Computed values

In2AgLiS4 [I-42m] was studied in r2SCAN meta-GGA, where its electron effective mass equals 0.24 m_e.
Within r2SCAN meta-GGA, AcGaTiO5 [C2/c] is found to have an electron effective mass of 1.60 m_e.
Within r2SCAN meta-GGA, GaGd3S6 [Cmc2_1] is found to have an electron effective mass of 1.90 m_e.
Within r2SCAN meta-GGA, CaGeP2O8 [C2/c] is found to have an electron effective mass of 0.73 m_e.
C41H35FeNP2 [P1] was studied in r2SCAN+rVV10, where its electron effective mass equals 8.20 m_e.
Within r2SCAN+rVV10, HgZn3Se4 [Pmn21] is found to have an electron effective mass of 0.11 m_e.
Ag2SiTe2Se [Cmc2_1] was studied in r2SCAN+rVV10, where its electron effective mass equals 0.15 m_e.
NpCCl [C2/m] was studied in r2SCAN+rVV10, where its electron effective mass equals 1.60 m_e.
CrSbS [P2_13] was studied in r2SCAN meta-GGA, where its electron effective mass equals 2.20 m_e.
Within r2SCAN+rVV10, C11H11F2NO3 [P2_1] is found to have an electron effective mass of 9.20 m_e.
TaLaO4 [Pbca] was studied in r2SCAN meta-GGA, where its electron effective mass equals 0.60 m_e.
Within r2SCAN+rVV10, LaKI4 [P2/m] is found to have an electron effective mass of 2.60 m_e.
ThYbSi2O7 [C2] was studied in r2SCAN meta-GGA, where its electron effective mass equals 0.78 m_e.
AlPS4 [P2_1/c] was studied in r2SCAN+rVV10, where its electron effective mass equals 0.96 m_e.
Within r2SCAN+rVV10, SnUIn2Cl8 [P-1] is found to have an electron effective mass of 32.00 m_e.
Within r2SCAN meta-GGA, CsC2O2 [C2/m] is found to have an electron effective mass of 7.40 m_e.